DFT results

Q: What does r²SCAN give for CsNb7W2Si18N36 in P-6m2, No. 187?
A: The volume is 14 Å³ per atom.